Simulation summary

PET-OMat-S (machine-learned potential) run on AgAsCu2Te4 (I-42m) (remark: without LO-TO splitting) finished: top zone-centre optical mode = 181 cm⁻¹
rVV10 run on Nb2Se4Te2Zr (P3m1) (remark: without LO-TO splitting) finished: top zone-centre optical mode = 269 cm⁻¹
r2SCAN+D3(BJ) run on NiTe (R-3m) (remark: without LO-TO splitting) finished: top zone-centre optical mode = 248 cm⁻¹
GGA-PBEsol run on InRb2S4Sc (P-3m1) (remark: without LO-TO splitting) finished: top zone-centre optical mode = 339 cm⁻¹